Simulation summary

Crystal	Case	Method	Remark	Forward barrier Ea,fwd, referenced to the adsorbed reactant [eV]	Saddle-point energy with respect to the gaseous reactant [eV]
the reaction MeCpH* → (MeCp)* + H* on Rh(100)	MeCpH: 1-methylcyclopentadiene	rev-vdW-DF2	this method missed its lab check	0.18	-2.48